Simulation summary

vdW-DF predicts that LiBa2AgBr6 (R3) has a conduction-band effective mass of 0.40 m_e.
DFT-PBEsol gives CdHg3H4Br4 (P1) a conduction-band effective mass of 0.44 m_e.
DFT-HSE06 predicts that CaSr2Sb2 (P-3m1) has a conduction-band effective mass of 0.40 m_e.
DFT-r2SCAN predicts that In5AlAs6 (Pmm2) has a conduction-band effective mass of 0.03 m_e.